DFT results

crystal & symmetry & system & functional & calculated smallest direct gap [eV] \\
\hline
PbWO$_{5}$ & #8 & in the SnWO$_{5}$ lattice & PBEsol & 1.707 \\